crystal & system & method & remark & C_Q(¹¹⁵In) [MHz] \\
\hline
a-InGaZnO$_{4}$ (cooling rate 270 K/ps) & In atom (bonded to 6 O; 3.22 Å from the defect) at interstitial H (charge -1; as a hydroxyl; nearest metals Ga at 2.4 Å, In at 2.6 Å, In at 2.6 Å, Zn at 3.0 Å and Ga at 3.2 Å) & HSE06 on r²SCAN geometries & such values missed their lab check, which had only other elements; a learned potential made the glass; it may ionize in a larger cell; metals trap two of the electrons, and in HSE06 such forms are almost never as stable as charge +1; includes a lasting rearrangement of the glass & 144 \\